Q: What does r²SCAN give for a Fe3CuLiSe4(111) slab [P-43m] (remark: may be polar)?
A: The surface energy is 0.4 J/m².

Task: estimate the r²SCAN+rVV10 result for a CuS2(001) slab [P-421m].
Answer: work function 5.1 eV

Q: What does diffusion Monte Carlo on cohesion (with LDA's fixed nodes, against r²SCAN) give for BaI2 [Fm-3m]?
A: The correction by diffusion Monte Carlo to the cohesive energy is 0.09 eV per atom.

Task: estimate the HSE06 result for AlPO4 [P-4n2].
Answer: calculated band gap 7.6 eV
In experiments on AlPO4 (phase not stated), the optical gap is 8.1 eV.